Computed values

double perovskite Cs2AgScBr6 by LAK => average volume per atom 34.4 Å³/atom
Mg3ZnCd in Cm by GGA-PBEsol (remark: doubtful: it relaxed to a cell whose proportions differ from the given one's by over 8%) => average volume per atom 20.6 Å³/atom
Al3N2P in Imm2, -0.8% equibiaxial strain in (001) by r²SCAN => average volume per atom 13.0 Å³/atom
CoCuW2P4 in P-3m1 by HISS+SOC => average volume per atom 13.6 Å³/atom
RbAg2AuS2 in C2/m by r²SCAN => average volume per atom 28.5 Å³/atom
VIr2Rh in P4/mmm by LDA => average volume per atom 13.3 Å³/atom
CdGa4P4Se in R3m by MACE-MPA-0 (machine-learned potential) => average volume per atom 22.4 Å³/atom
Si4GeC3 in P-43m by PET-OMAD-S (machine-learned potential) => average volume per atom 12.6 Å³/atom
Y2ZrC3 in C2/m by HSE => average volume per atom 15.0 Å³/atom
Ga4NP2As in Pmm2 by vdW-DF2 => average volume per atom 20.8 Å³/atom
Ni5AuPd2 in Cmmm by EAM (force field) => average volume per atom 12.8 Å³/atom
ZrTiSi4 in Amm2 by PET-OMat-S (machine-learned potential) => average volume per atom 15.6 Å³/atom
BaCaF4 in I41/amd by PET-MAD-S 1.6 (machine-learned potential) => average volume per atom 16.5 Å³/atom
TiTa4 in R-3m, -2.4% equibiaxial strain in (0001) by HSE => average volume per atom 17.4 Å³/atom
BaBeSnO4 in Cm by SevenNet-0+D3(BJ) (machine-learned potential) => average volume per atom 16.2 Å³/atom
Ti3Ru4Ta in Pmmm by MACE-MPA-0 (machine-learned potential) => average volume per atom 14.9 Å³/atom